Computed values

PET-OMat-S (machine-learned potential) predicts that Ti5Hf (space group Amm2) has a VRH shear modulus G of 50.59 GPa, a Young's modulus (Voigt–Reuss–Hill average) of 130.5 GPa, a ν_H of 0.289, a v_L (polycrystal) of 5.186 km s⁻¹, a transverse wave speed c_T in a polycrystalline solid of 2.823 km s⁻¹ and a Debye temperature (elastic) of 356.3 K.
SevenNet-l3i5 (machine-learned potential) gives Mg₇MnO₈ (space group P4/mmm) a VRH shear modulus G of 83.22 GPa, a Young's modulus (Voigt–Reuss–Hill average) of 201.5 GPa, a C11 of 205.5 GPa, a C12 of 76.62 GPa, a C13 of 71.40 GPa and a C33 of 194.8 GPa.
MACE-MPA-0 (machine-learned potential) gives Zr3C2 (space group P4/mbm) a VRH shear modulus G of 82.29 GPa, a Young's modulus (Voigt–Reuss–Hill average) of 211.2 GPa, a C11 of 252.8 GPa, a C12 of 94.12 GPa, a C13 of 118.2 GPa and a C33 of 308.0 GPa.
MACE-MPA-0 (machine-learned potential) gives CoMn₂Ni₄ (space group Imm2) a VRH shear modulus G of 79.73 GPa, a Young's modulus (Voigt–Reuss–Hill average) of 201.0 GPa, a ν_H of 0.260, a v_L (polycrystal) of 5.423 km s⁻¹, a transverse wave speed c_T in a polycrystalline solid of 3.087 km s⁻¹ and a Debye temperature (elastic) of 453.3 K.
MACE-MPA-0 (machine-learned potential) gives Hf₂MnSn₂Zr₄ (space group Amm2) (remark: doubtful: it relaxed to a cell whose proportions differ from the given one's by over 8%) a VRH shear modulus G of 45.30 GPa, a Young's modulus (Voigt–Reuss–Hill average) of 118.0 GPa, a ν_H of 0.302, a v_L (polycrystal) of 4.269 km s⁻¹, a transverse wave speed c_T in a polycrystalline solid of 2.273 km s⁻¹ and a Debye temperature (elastic) of 272.6 K.
PET-OMat-S (machine-learned potential) gives Cd₆S₂SeTe₃ (space group C2/m) a VRH shear modulus G of 22.03 GPa, a Young's modulus (Voigt–Reuss–Hill average) of 58.19 GPa, a ν_H of 0.321, a v_L (polycrystal) of 3.564 km s⁻¹, a transverse wave speed c_T in a polycrystalline solid of 1.831 km s⁻¹ and a Debye temperature (elastic) of 208.0 K.
PET-MAD-S 1.6 (machine-learned potential) predicts that In₃Ir₄Sn₃ (space group P2/m) has a VRH shear modulus G of 50.16 GPa, a Young's modulus (Voigt–Reuss–Hill average) of 133.7 GPa, a ν_H of 0.333, a v_L (polycrystal) of 3.995 km s⁻¹, a transverse wave speed c_T in a polycrystalline solid of 2.000 km s⁻¹ and a Debye temperature (elastic) of 248.3 K.
PET-OMat-S (machine-learned potential) gives gallium antimonate (GaSbO₄) (space group C2/m) a VRH shear modulus G of 49.54 GPa, a Young's modulus (Voigt–Reuss–Hill average) of 133.6 GPa, a ν_H of 0.348, a v_L (polycrystal) of 6.241 km s⁻¹, a transverse wave speed c_T in a polycrystalline solid of 3.011 km s⁻¹ and a Debye temperature (elastic) of 429.2 K.
PET-OMat-S (machine-learned potential) predicts that AgAl₅ (space group P3̄m1) has a VRH shear modulus G of 26.28 GPa, a Young's modulus (Voigt–Reuss–Hill average) of 70.72 GPa, a C11 of 108.0 GPa, a C12 of 56.52 GPa, a C13 of 61.96 GPa and a C33 of 110.5 GPa.
PET-OMat-S (machine-learned potential) predicts that ordered Sr₂.₅Ca₀.₅Hg₂ (space group P4/mmm) has a VRH shear modulus G of 14.11 GPa, a Young's modulus (Voigt–Reuss–Hill average) of 34.87 GPa, a C11 of 45.02 GPa, a C12 of 12.51 GPa, a C13 of 12.82 GPa and a C33 of 33.54 GPa.
rVV10 gives C₇H₅I₂NO₂ (space group P1̄) a VRH shear modulus G of 5.83 GPa, a Young's modulus (Voigt–Reuss–Hill average) of 15.49 GPa and a ν_H of 0.328.
MACE-MPA-0+D3(BJ) (machine-learned potential) predicts that Hg₂Mg₄S₃Se₃ (space group P3m1) has a VRH shear modulus G of 15.64 GPa, a Young's modulus (Voigt–Reuss–Hill average) of 42.70 GPa, a C11 of 76.48 GPa, a C12 of 47.56 GPa, a C13 of 35.92 GPa and a C33 of 84.07 GPa.
BEEF-vdW gives BaSrHgGe (space group F-43m) a VRH shear modulus G of 19.41 GPa, a Young's modulus (Voigt–Reuss–Hill average) of 47.49 GPa, a C11 of 57.16 GPa, a C12 of 14.31 GPa, a C44 of 18.17 GPa and a ν_H of 0.223.
CHGNet 0.3.0 (machine-learned potential) predicts that CrO₈RbSe₂ (space group P3̄) has a VRH shear modulus G of 13.09 GPa, a Young's modulus (Voigt–Reuss–Hill average) of 32.87 GPa, a C11 of 49.98 GPa, a C12 of 17.37 GPa, a C13 of 13.65 GPa and a C33 of 25.13 GPa.
r2SCAN predicts that ZrFeCoGa (space group F-43m) has a VRH shear modulus G of 110.5 GPa, a Young's modulus (Voigt–Reuss–Hill average) of 277.1 GPa, a C11 of 330.1 GPa, a C12 of 116.4 GPa, a C44 of 113.1 GPa and a ν_H of 0.254.
SevenNet-l3i5 (machine-learned potential) predicts that CaRuPtSi2 (space group I-4m2) has a VRH shear modulus G of 45.52 GPa, a Young's modulus (Voigt–Reuss–Hill average) of 121.8 GPa, a C11 of 193.1 GPa, a C12 of 91.21 GPa, a C13 of 94.48 GPa and a C33 of 180.9 GPa.
PET-OMat-S (machine-learned potential) predicts that Ag₂P₄Pb₃Zn₂ (space group P3̄m1) has a VRH shear modulus G of 20.37 GPa, a Young's modulus (Voigt–Reuss–Hill average) of 54.79 GPa, a C11 of 95.26 GPa, a C12 of 48.28 GPa, a C13 of 45.78 GPa and a C33 of 67.83 GPa.
PET-OMAD-S (machine-learned potential) predicts that Hf₆PdSn (space group P3) has a VRH shear modulus G of 49.10 GPa, a Young's modulus (Voigt–Reuss–Hill average) of 128.8 GPa, a C11 of 175.7 GPa, a C12 of 77.04 GPa, a C13 of 88.49 GPa and a C33 of 165.3 GPa.
PET-OMat-S (machine-learned potential) gives Cs2HfClBr5 (space group I4mm) a VRH shear modulus G of 3.58 GPa, a Young's modulus (Voigt–Reuss–Hill average) of 9.26 GPa, a C11 of 12.45 GPa, a C12 of 4.13 GPa, a C13 of 5.62 GPa and a C33 of 11.30 GPa.
PBEsol predicts that lithium hexafluoroplumbate (Li₂PbF₆) (space group P3̄1m) has a VRH shear modulus G of 33.39 GPa, a Young's modulus (Voigt–Reuss–Hill average) of 84.26 GPa, a C11 of 93.48 GPa, a C12 of 32.88 GPa and a C13 of 44.79 GPa.
SevenNet-l3i5 (machine-learned potential) predicts that CrAl12 (space group Im-3) has a VRH shear modulus G of 31.20 GPa, a Young's modulus (Voigt–Reuss–Hill average) of 84.17 GPa, a C11 of 130.4 GPa, a C12 of 73.96 GPa, a C44 of 33.38 GPa and a ν_H of 0.349.
SevenNet-l3i5 (machine-learned potential) predicts that ZrVNi2Ge4 (space group P4mm) has a VRH shear modulus G of 52.98 GPa, a Young's modulus (Voigt–Reuss–Hill average) of 138.5 GPa, a C11 of 192.2 GPa, a C12 of 104.2 GPa, a C13 of 81.58 GPa and a C33 of 164.1 GPa.
rVV10 predicts that C₆H₈Cl₂N₂Ni (space group P2/c) has a VRH shear modulus G of 4.84 GPa, a Young's modulus (Voigt–Reuss–Hill average) of 13.33 GPa and a ν_H of 0.377.
EAM (force field) gives CoPd₂Pt (space group I4̄m2) a VRH shear modulus G of 69.24 GPa, a Young's modulus (Voigt–Reuss–Hill average) of 190.1 GPa, a C11 of 301.8 GPa, a C12 of 222.1 GPa, a C13 of 222.1 GPa and a C33 of 308.4 GPa.
PET-OMat-S (machine-learned potential) predicts that PdCoNi2B4 (space group Pm) has a VRH shear modulus G of 91.68 GPa, a Young's modulus (Voigt–Reuss–Hill average) of 245.1 GPa, a ν_H of 0.337, a v_L (polycrystal) of 6.893 km s⁻¹, a transverse wave speed c_T in a polycrystalline solid of 3.420 km s⁻¹ and a Debye temperature (elastic) of 557.0 K.
PET-OMat-S (machine-learned potential) predicts that In₂Ni₃ (space group P3̄m1) has a VRH shear modulus G of 22.08 GPa, a Young's modulus (Voigt–Reuss–Hill average) of 62.08 GPa, a C11 of 150.5 GPa, a C12 of 109.8 GPa, a C13 of 77.58 GPa and a C33 of 159.5 GPa.
r2SCAN gives CsRhS₂ (space group R3m) a VRH shear modulus G of 37.18 GPa, a Young's modulus (Voigt–Reuss–Hill average) of 94.59 GPa, a C11 of 135.0 GPa, a C12 of 48.38 GPa and a C13 of 37.51 GPa.
MACE-MPA-0 (machine-learned potential) predicts that Ti3Pd2Ni2P4 (space group Pm) has a VRH shear modulus G of 63.56 GPa, a Young's modulus (Voigt–Reuss–Hill average) of 165.7 GPa, a ν_H of 0.304, a v_L (polycrystal) of 6.010 km s⁻¹, a transverse wave speed c_T in a polycrystalline solid of 3.191 km s⁻¹ and a Debye temperature (elastic) of 435.8 K.
MACE-MPA-0 (machine-learned potential) predicts that Hg₂PbS₆Zn₃ (space group P1) has a VRH shear modulus G of 12.65 GPa, a Young's modulus (Voigt–Reuss–Hill average) of 34.96 GPa, a ν_H of 0.382, a v_L (polycrystal) of 3.421 km s⁻¹, a transverse wave speed c_T in a polycrystalline solid of 1.495 km s⁻¹ and a Debye temperature (elastic) of 173.3 K.
PET-OMat-S (machine-learned potential) gives CoFe₆Ni₄Pt (space group Amm2) a VRH shear modulus G of 78.13 GPa, a Young's modulus (Voigt–Reuss–Hill average) of 202.9 GPa, a ν_H of 0.298, a v_L (polycrystal) of 5.292 km s⁻¹, a transverse wave speed c_T in a polycrystalline solid of 2.836 km s⁻¹ and a Debye temperature (elastic) of 414.9 K.
PET-OMAD-S (machine-learned potential) gives Zn5Sc3 (space group Cmmm) a VRH shear modulus G of 37.09 GPa, a Young's modulus (Voigt–Reuss–Hill average) of 96.14 GPa, a ν_H of 0.296, a v_L (polycrystal) of 4.753 km s⁻¹, a transverse wave speed c_T in a polycrystalline solid of 2.559 km s⁻¹ and a Debye temperature (elastic) of 331.3 K.
SevenNet-0 (machine-learned potential) gives Ir₃La₂MnP₄ (space group P4̄m2) a VRH shear modulus G of 22.74 GPa, a Young's modulus (Voigt–Reuss–Hill average) of 63.50 GPa, a C11 of 144.5 GPa, a C12 of 110.4 GPa, a C13 of 78.41 GPa and a C33 of 114.4 GPa.